m-hafnia, Zr_Hf–N_i, charge +3, atom: O with 1 N at 1.44 Å and 3 Hf at 2.24 to 2.60 Å, 1.4 Å from the defect by r²SCAN -> O Bader charge q (ground state) -0.88 e, change in O Bader charge relative to the perfect crystal 0.47 e